Compound; Symmetry; Method; Remark; Ratio of the lattice thermal conductivity in HSE06 at 300 K in the best direction to that in the worst; Lattice thermal conductivity in HSE06 at 300 K in the worst direction [W/(m K)]; Mean lattice thermal conductivity at 300 K by the Boltzmann equation in HSE06 [W/(m K)]
SrCrF4; I4/mcm; Boltzmann equation in the hybrid HSE06; without scattering by spins; 1.1; 3.55; 3.66